Calculated properties

According to r²SCAN+rVV10, an Al atom (in AlCl2; bonded to 2 Cl, and to 3 O of the surface) of reacted AlCl3 (split into AlCl2 (on Hf and O) and Cl (on Hf)) on monoclinic HfO₂(001) hydroxylated to 7.6 bridged OH groups/nm² (coverage 0.95 per nm²) (remark: other products may be lower) has a length of the shortest aluminum–chlorine bond of 2.13 angstrom, a maximum Al–Cl bond length of 2.30 angstrom, a shortest adsorbate–surface Al–O distance of 1.78 angstrom, a length of the longest bond from aluminum to surface oxygen of 1.93 angstrom and a Δz above the uppermost heavy atom of the adsorbate-free surface of 0.8 angstrom.